Relaxed structures from a DFT study of Al on Y's site next to interstitial H in Y2O3 (Ia-3); on the Y site with 6 O at a mean 2.28 Å

They can include metastable forms, forms that only their symmetry keeps from distorting, and reference structures, such as a clean host or a free molecule. Many lattices were held, and may come from another functional. Learned potentials proposed many of the starting structures, and made any amorphous part.

A supercell with the defect (1 Al, 1 H, 96 O and 63 Y atoms, charge +2, net moment 1 μB), relaxed in HSE06:
161
Lattice="0 -10.6089 -10.6089 -10.6089 10.6089 0 10.6089 0 -10.6089" pbc="T T T"
Y 10.591 -10.57 -21.193
Y 5.319 -5.32 -21.199
O 6.798 -6.694 -20.16
O 9.581 -9.119 -19.845
O 1.403 -1.02 -19.756
Y 7.616 -5.314 -18.553
Y -2.318 0.006 -18.554
Y 5.317 -2.669 -18.204
Y 0.004 2.651 -18.206
O 9.229 -6.357 -17.388
O 3.929 -4.269 -17.393
O 1.38 1.04 -17.402
O 6.352 -6.802 -17.279
O 1.047 -3.804 -17.301
O -1.061 -1.489 -17.305
O 3.821 -1.384 -16.965
O -1.504 1.375 -16.952
O 6.791 -3.932 -16.947
Y 7.943 -7.625 -15.9
Y 5.309 -5.313 -15.902
Y 2.656 -3.002 -15.908
Y -2.653 -2.304 -15.915
Y 0.001 -0.004 -15.907
Y 2.651 2.307 -15.907
O 3.821 -6.73 -14.859
O -1.493 -3.925 -14.873
O 9.111 -3.923 -14.882
O 1.487 -1.386 -14.869
O -3.905 1.367 -14.851
O 4.255 -3.839 -14.526
O -4.27 -1.498 -14.521
O 6.343 -1.487 -14.537
O 1.04 1.491 -14.534
O -1.051 3.821 -14.532
O 6.672 -6.375 -14.388
O 1.376 -4.276 -14.42
O -1.39 -1.044 -14.424
O 3.925 1.05 -14.427
O 3.715 -9.718 -14.219
Y 5.279 -7.968 -13.577
Y 0.002 -2.653 -13.606
Y -2.29 -5.311 -13.265
Y 2.993 -5.314 -13.261
Y -2.999 -0.004 -13.254
Y 2.304 0.002 -13.262
Y 7.596 0.004 -13.265
Y -2.315 5.301 -13.267
Y -0.042 -7.946 -12.941
Y -5.226 -2.731 -12.926
Y 5.298 -2.651 -12.916
H -6.599 -0.364 -12.867
Y 0.006 2.659 -12.916
O 1.39 -6.449 -12.099
O -3.896 -4.289 -12.089
O 6.695 -4.249 -12.094
O -6.63 -1.025 -12.142
O 3.92 -1.048 -12.096
O -1.388 1.062 -12.103
O 1.385 4.28 -12.109
O 1.582 -9.539 -12.017
O 4.264 -6.794 -11.98
O -1.022 -3.839 -11.986
O 1.04 -1.486 -11.99
O -4.271 1.476 -11.969
O 6.348 1.495 -11.992
O 4.258 3.833 -11.988
O -1.022 6.846 -12.008
O -1.48 -6.702 -11.663
O 3.806 -3.933 -11.66
O 6.79 -1.372 -11.656
O 1.49 1.388 -11.652
O -3.801 -1.397 -11.648
O -1.482 3.954 -11.65
Y 2.701 -7.647 -10.63
Y 0.013 -5.332 -10.604
Y 5.309 -5.289 -10.612
Y -2.625 -3.02 -10.595
Y -7.896 -2.326 -10.55
Y 2.649 -2.307 -10.615
Y 0.001 0.001 -10.618
Y 5.296 0.001 -10.611
Y -2.637 2.332 -10.612
Y 7.942 2.304 -10.609
Y 2.655 3.005 -10.61
Y 0.013 5.326 -10.622
Y -2.654 7.631 -10.614
Y -5.218 0.01 -10.532
O 1.494 -3.944 -9.56
O -1.487 -1.387 -9.556
O -6.787 1.359 -9.579
O -3.816 3.938 -9.565
O 1.525 6.719 -9.571
O -1.466 9.26 -9.584
O 3.815 1.388 -9.547
O 1.073 -6.853 -9.252
O -4.246 -3.822 -9.221
O -6.321 -1.499 -9.241
O 4.253 -1.486 -9.223
O -1.047 1.497 -9.235
O 1.044 3.844 -9.241
O -4.261 6.812 -9.229
O -1.362 -4.284 -9.114
O 1.379 -1.048 -9.125
O 6.687 1.043 -9.119
O -3.907 1.064 -9.1
O -6.7 4.24 -9.148
O 3.931 4.258 -9.111
O -1.367 6.376 -9.131
Y 0.015 -2.66 -8.307
Y 5.311 2.646 -8.292
Y -5.301 2.671 -8.298
Y 0.005 7.977 -8.307
Y 2.309 -5.31 -7.958
Y -2.291 -0.003 -7.963
Y 2.987 -0.001 -7.973
Y -2.993 5.323 -7.965
Y 2.315 5.32 -7.963
Y -7.604 0.006 -7.938
Y -0.011 2.674 -7.638
Y -5.313 7.958 -7.613
O -3.914 -1.047 -6.804
O 1.369 1.057 -6.813
O -1.382 4.266 -6.803
O -6.705 6.367 -6.769
O -3.96 9.582 -6.769
O 1.062 -3.783 -6.658
O -1.014 -1.48 -6.676
O -6.35 1.497 -6.69
O -4.263 3.828 -6.694
O 4.26 1.486 -6.637
O -9.122 3.93 -6.355
O 1.493 3.939 -6.372
O -3.823 6.694 -6.356
O 3.767 -1.372 -6.333
O -1.483 1.385 -6.347
Y 2.646 2.365 -5.386
Y 0.001 -5.31 -5.313
Y -2.671 -2.298 -5.316
Y -5.305 0.007 -5.305
Y -0.044 0.033 -5.345
Y -2.665 3.01 -5.313
Y -5.302 5.299 -5.309
Y -0.008 5.324 -5.318
Y -7.922 7.621 -5.278
Y -5.34 10.564 -5.285
O -3.815 1.387 -4.264
O -6.804 3.935 -4.254
O 1.046 1.564 -4.005
O 1.553 -1.115 -3.881
O -1.392 -1.026 -3.853
O -1.039 3.804 -3.934
O -6.334 6.789 -3.924
O -3.921 4.266 -3.822
O -9.223 6.414 -3.829
Y -0.049 -2.659 -3.071
Al 2.06 0.425 -3.044
Y -5.308 2.659 -3.001
Y -7.606 5.313 -2.647
O -1.372 1.045 -1.483
O -9.752 8.85 -1.218
O -6.754 6.719 -1.039
